r2SCAN+rVV10 gives Pb5S3Se2 [R-3m] (-4.5% uniaxial strain along [0001]) an E_strain of 8.536 meV atom⁻¹ and a uniaxial tensile stress (negative in compression) of -2.106 GPa.
HSE06 hybrid DFT predicts that Sr2BaS3 [P-3m1] has an average volume per atom of 29 A^3/atom.
DFT (PBEsol) predicts that ScSrBa2 [P4mm] has a θ_D from elastic constants of 145.4 K.
DFT (PBEsol) gives Zn2CaAs2 [P-3m1] (lattice parameters set to CaCd2As2 values) a mean nearest-neighbour distance of 2.715 Å and a ⟨d_NN⟩ (Zn site, 7-fold coordination) of 2.850 Å.
PBEsol+DMFT predicts that Zr3MoPt2 [P4/mmm] has a long-time d-shell moment in the paramagnet (maximum over sites) of 0.087 Bohr magnetons, a largest instantaneous d-shell moment m_inst of 1.708 Bohr magnetons and a quasiparticle mass enhancement factor m*/m_b of 1.031.
HSE06 hybrid DFT predicts that ScIn2AuO6 [P-1] (remark: doubtful: it includes the strain energy of another functional's geometry) has a Sc3AuO6–In3AuO6 mixing energy (P-1 endmembers as reference) of 23.30 meV atom⁻¹.
HISS gives CrRbS2 [R3m] a largest single-site spin moment (m_max) of 3.069 Bohr magnetons.
r2SCAN meta-GGA gives Ba2VO4 [I4/mmm] (+3% biaxial strain in the (100) plane) a largest single-site spin moment (m_max) of 0.854 Bohr magnetons, an E_strain of 14.90 meV atom⁻¹ and a mean in-plane normal stress in the tension-positive convention of 4.835 GPa.
B3LYP gives ilmenite-type zinc metatitanate [R-3] (+0.75% [0001] uniaxial strain) a calculated band gap of 5.0 eV. Experimentally, unstrained ZnTiO3 (R-3) has a band gap of 3.1 eV.
r2SCAN meta-GGA predicts that PbSr3O4 [Amm2] ((100) plane strained biaxially by +4.5%, remaining dimensions unchanged) has a mean nearest-neighbour distance of 2.466 Å, a shortest Pb–neighbor distance in the first coordination shell of 2.275 Å and a d_max from Pb to its first coordination shell of 3.164 Å.
PET-OMat-S (machine-learned potential) gives InB3N3P [R3m] (remark: without LO-TO splitting) a highest phonon wavenumber at q = 0 (without LO–TO splitting) of 1217 1/cm.
DD-RSH-CAM predicts that BiLaBa2O6 [C2/m] has a calculated direct band gap of 4.943 eV. In the lab, it shows an optical gap of 1.77 eV (monoclinic double perovskite, powder, diffuse reflectance).